Simulation summary

LiCa2Si2 (space group No. 12), compare: mixture; RPBE against the same mixture relaxed again; RPBE energy relative to the mixture of competing phases: 31 meV/atom
Al4SiC4 (space group No. 62), compare: mixture; RPBE against the same mixture relaxed again; RPBE energy relative to the mixture of competing phases: 31 meV/atom